First-principles data

Cr2C (dichromium carbide) (space group Fddd) (biaxial ε∥ = -3%, (001) plane) was studied in r²SCAN, where its lattice constant a equals 3.970 Å, its lattice constant b equals 7.139 Å, its lattice constant c equals 14.34 Å, its density equals 7.585 g/cm³, its mean distance to the nearest neighbour equals 2.081 Å and its shortest distance from C to its first shell of neighbours equals 2.042 Å.